Computed values

Calculations on a TaIr2Cu(100) slab in I4/mmm (d_slab = 5.9 Å) with r2SCAN+SOC yield a work function Φ of 4.84 eV.
Calculations on HfTiPd in Pnma with r2SCAN+rVV10 yield an average volume per atom of 18.1 Å³ per atom.
Calculations on an As-on-Te substitution (AsTe) in Mg2SiTe4 in I-42m (substitution level 1/20) with PBEsol+SOC yield a M_tot per cell of 0.990 μB, a maximum local spin moment of 0.311 μB and a maximum absolute site-resolved orbital moment m_orb of 0.010 μB.
Calculations on a neutral vacancy on the Rh sublattice (VRh) in Rh2Pd7 in P-31m (supercell of 27 atoms, under palladium-rich conditions) with DFT-HSE06 (remark: doubtful: it includes the strain energy of another functional's geometry) yield a ΔE_f of 1.46 eV.